Simulation summary

| Formula | Space group | Case | Theory | Remark | Result |
|---|---|---|---|---|---|
| CoRhZnB | P2_1 | - | r2SCAN meta-GGA | - | D_calc 9.046 g/cm³; mean NN distance 2.143 Å; mean separation ⟨d⟩ between rhodium and its 3 closest neighbors 2.103 Å; mean separation ⟨d⟩ between cobalt and its 3 closest neighbors 2.071 Å |
| GaAl6P4As3 | Imm2 | Si dopant on a P site (site 2 of 2), 1 in every 8 substituted | r2SCAN-L | doubtful: the run may have ended in a false, metastable or unconverged electronic or spin state | M_tot per cell 0.261 Bohr magnetons; max. atomic spin moment ms 0.038 Bohr magnetons |
| NiAu2In | - | (100) film, about 8 Å thick ({110} on the underlying tetragonal axes), with Al for the outermost In | DFT (PBEsol) | - | computed E_gap 0.00 eV |
| RuCo2Ni2 | C2/m | (100) slab, 10.8 Å thick film | HSE06 hybrid DFT | doubtful | work function φ 4.35 eV |